## V4GeSe8 (F-43m), gallium atom occupying a germanium lattice site, site fraction 1/4
HSE06 results
remark: doubtful
net spin magnetization integrated over the cell: 30.75 Bohr magnetons

## Zr3GeO8 (Fmm2), phosphorus atom occupying an oxygen lattice site (3-fold site), site fraction 1/16
LDA results
net spin magnetization integrated over the cell: 1 Bohr magnetons
largest single-site spin moment (m_max): 0.568 Bohr magnetons

## perovskite rubidium calcium hydride, yttrium atom occupying a calcium lattice site, with 25% yttrium
WC results
remark: doubtful
net spin magnetization integrated over the cell: 0.001 Bohr magnetons
largest single-site spin moment (m_max): 0.000 Bohr magnetons

## Sr2CaMoO6 (P21/c), lutetium atom occupying a strontium lattice site, site fraction 1/8
PBEsol results
remark: doubtful
net spin magnetization integrated over the cell: 0.169 Bohr magnetons
largest single-site spin moment (m_max): 0.027 Bohr magnetons

## KNa2SbCl6 (R3), strontium atom occupying a sodium lattice site (site 1 of 2), site fraction 1/8
PBEsol+D3 results
net spin magnetization integrated over the cell: 1 Bohr magnetons
largest single-site spin moment (m_max): 0.198 Bohr magnetons

## Ba2H3I (P-3m1), neutral vacancy on the iodine sublattice, 24-atom supercell
optB88-vdW results
remark: doubtful
net spin magnetization integrated over the cell: 0.333 Bohr magnetons
largest single-site spin moment (m_max): 0.047 Bohr magnetons

## scheelite-type barium tungstate (I41/a), gadolinium atom occupying a tungsten lattice site, site fraction 1/4
r2SCAN results
net spin magnetization integrated over the cell: 4 Bohr magnetons
largest single-site spin moment (m_max): 6.747 Bohr magnetons

## silicon carbide (P3m1), nickel atom occupying a silicon lattice site (site 5 of 5), site fraction 1/35
PBEsol results
net spin magnetization integrated over the cell: 2 Bohr magnetons
largest single-site spin moment (m_max): 0.790 Bohr magnetons

## Sr2SnO4 (Cmce), Fe substituting for Sn, 1 in 4
r2SCAN results
net spin magnetization integrated over the cell: 4 Bohr magnetons
largest single-site spin moment (m_max): 3.310 Bohr magnetons

## portlandite CaH2O2, neutral vacancy on the hydrogen sublattice, 70-atom supercell
r2SCAN results
net spin magnetization integrated over the cell: 1 Bohr magnetons
largest single-site spin moment (m_max): 0.890 Bohr magnetons

## Sn2GeSi3N8 (R3m), neutral vacancy on the tin sublattice (4-fold site), 28-atom supercell
r2SCAN+rVV10 results
remark: doubtful: the moment doesn't fit the electron count, so bands are partly filled on this k-mesh
net spin magnetization integrated over the cell: 2.785 Bohr magnetons
largest single-site spin moment (m_max): 0.632 Bohr magnetons

## RbScIn2Cl6 (R3), neutral scandium antisite on the indium site (site 2 of 2), 40-atom supercell
TASK results
net spin magnetization integrated over the cell: 2 Bohr magnetons
largest single-site spin moment (m_max): 0.624 Bohr magnetons

## post-perovskite magnesium metagermanate (Cmcm), indium atom occupying a germanium lattice site, with 16.7% indium
r2SCAN results
net spin magnetization integrated over the cell: 1 Bohr magnetons
largest single-site spin moment (m_max): 0.175 Bohr magnetons

## BaCoSe2O8 (R-3), sulfur atom occupying an oxygen lattice site (4-fold site), site fraction 1/24
r2SCAN results
net spin magnetization integrated over the cell: 9 Bohr magnetons
largest single-site spin moment (m_max): 2.660 Bohr magnetons

## Ba2CaUO6 (P21/c), neutral vacancy on the uranium sublattice, 40-atom supercell
PBEsol+SOC results
net spin magnetization integrated over the cell: 5.96 Bohr magnetons
largest single-site spin moment (m_max): 0.794 Bohr magnetons
largest single-atom μ_orb (magnitude): 0.004 Bohr magnetons

## beta-lead(IV) oxide (P42/mnm), lutetium atom occupying a lead lattice site, with 12.5% lutetium
r2SCAN+rVV10 results
net spin magnetization integrated over the cell: 0.922 Bohr magnetons
largest single-site spin moment (m_max): 0.147 Bohr magnetons

## potassium tetrafluorozincate (I4/mmm), sulfur atom occupying a fluorine lattice site (6-fold site), site fraction 1/20
r2SCAN results
net spin magnetization integrated over the cell: 1 Bohr magnetons
largest single-site spin moment (m_max): 0.601 Bohr magnetons

## tetragonal yttrium lithium fluoride, neutral vacancy on the yttrium sublattice, 24-atom supercell
r2SCAN+D3(BJ) results
net spin magnetization integrated over the cell: 3 Bohr magnetons
largest single-site spin moment (m_max): 0.491 Bohr magnetons

## Ba3VO6 (Cmc21), cesium atom occupying a barium lattice site (7-fold site), with 8.33% cesium
PBEsol results
remark: doubtful: the cells may differ in a second way, such as a distortion that only some of them made, so their differences needn't come from the stated change
net spin magnetization integrated over the cell: 5 Bohr magnetons

## CaSb2O4 (C2/m), neutral lithium interstitial, 28-atom supercell
rVV10 results
net spin magnetization integrated over the cell: 1 Bohr magnetons
largest single-site spin moment (m_max): 0.054 Bohr magnetons

## CaGa4O7 (C2/c), lead atom occupying a gallium lattice site (site 2 of 2), site fraction 1/8
PBEsol results
net spin magnetization integrated over the cell: 0.944 Bohr magnetons
largest single-site spin moment (m_max): 0.186 Bohr magnetons

## Ba6PtS5 (C2/m), Cl substituting for S (site 3 of 3), 1 in 15
AM05 results
net spin magnetization integrated over the cell: 1 Bohr magnetons
largest single-site spin moment (m_max): 0.015 Bohr magnetons

## NaAg2InCl6 (R3), lead atom occupying an indium lattice site, site fraction 1/4
PBEsol results
remark: doubtful
net spin magnetization integrated over the cell: 0.489 Bohr magnetons
largest single-site spin moment (m_max): 0.054 Bohr magnetons

## Cs2CaCl2I2 (I4/mmm), tellurium atom occupying an iodine lattice site, site fraction 1/10
PBEsol results
net spin magnetization integrated over the cell: 1 Bohr magnetons
largest single-site spin moment (m_max): 0.622 Bohr magnetons